First-principles data

* α-cristobalite SiO2(101) surface with 4.9 single silanol groups per nm², C atom (in C12H31AlN3; bonded to 3 H and C; 1.8 Å above the adsorbate-free surface's top heavy atom; one of 3 alike) of reacted Al(NEt2)3 (turned into C12H31AlN3 (with H from the slab, on O)), adsorbed at a surface density of 0.61 × 10¹⁴ per cm²: HSE06 ΔSCF on r2SCAN+rVV10 geometries (remark: not checked against measurements; other products may be lower) core-level C 1s binding-energy shift (relative to C bonded to 3 H and C in gaseous Al(NEt2)3) 0.49 eV
* bare amorphous InGaZnO4, C atom (bonded to 2 H, C and In, and to Zn of the surface) of intact adsorbed InEt3, coverage 0.86 per nm²: HSE06 ΔSCF on r2SCAN+rVV10 geometries (remark: not checked against measurements; one small patch, and a learned potential made the glass; at best metastable, as a reacted form is lower) core-level C 1s binding-energy shift (relative to C bonded to 2 H, C and In in gaseous InEt3) 0.39 eV